{"compound": "rhombohedral Ba2NiLi", "space_group": "R3m", "method": "vdW-DF3-opt2", "density of states within about 0.2 eV of the Fermi energy [states/eV per atom]": 1.026, "average Fermi velocity [10⁵ m/s]": 2.411}
{"compound": "YCoAl2", "space_group": "Cmcm", "system": "on the lattice of YCoIn2", "method": "GGA-PBEsol", "density of states within about 0.2 eV of the Fermi energy [states/eV per atom]": 0.677}